Within HISS, RaBe2P2 (No. 139) is found to have a CBM effective mass of 0.34 m_0. Within r²SCAN+rVV10, a (101)-oriented surface of Co4PdAl5 (No. 123) (d_slab = 8.3 Å) (remark: doubtful: it includes the strain energy of another functional's geometry) is found to have a γ_surf of 2.6 J m-2. Within revTPSS, a (10-10)-oriented surface of Be3ZnCd2Se3Te3 (No. 157) (d_slab = 12.2 Å) is found to have a CBM depth below vacuum of 3.5 eV. An antimony substitutional on tin in SnPt2S4Se2 (No. 156) (1/4 substitution) was studied in r²SCAN+rVV10, where its calculated energy gap between occupied and unoccupied states equals 0.000 eV. Within PBEsol, a (10-10)-oriented surface of YSc2S3 (No. 164) (d_slab = 9.6 Å) is found to have a WF of 3.7 eV. Within r2SCAN, a (110)-oriented surface of zircon-type yttrium chromate(V) (d_slab = 5.0 Å) is found to have a valence band maximum below the vacuum level of 5.6 eV. In2GaAl2N5 (F222) was studied in HSE06, where its average volume per atom equals 12 Å³/atom. A (110)-oriented surface of Ni5Ge (No. 67) (d_slab = 8.1 Å) was studied in BEEF-vdW, where its net magnetic moment μ equals 0.2 μB/atom. Within r2SCAN, a phosphorus substitutional on selenium in Cs2Cd2OSe2 (No. 12) (1/8 substitution) is found to have a M_tot per cell of 1 μ_B and a largest atomic spin magnetic moment of 0.443 μ_B. Within r²SCAN+rVV10, H substituting for O (3-fold site) in PdTeO3 (P21/m) (1 in 18) is found to have a unit-cell parameter a of 3.899 Å, a unit cell dimension b of 6.167 Å, a unit-cell edge length c of 6.386 Å, a ⟨d⟩ from the doped site to its 3 NNs of 1.873 Å and a relative variation of the volume per atom of -0.801 %. A (10-10)-oriented surface of β2-Na2ThF6 (d_slab = 10.4 Å) was studied in HISS, where its valence band maximum below the vacuum level equals 10.3 eV. Ti3Ru4Al (No. 69) was studied in HISS, where its calculated energy band gap equals 0.0 eV.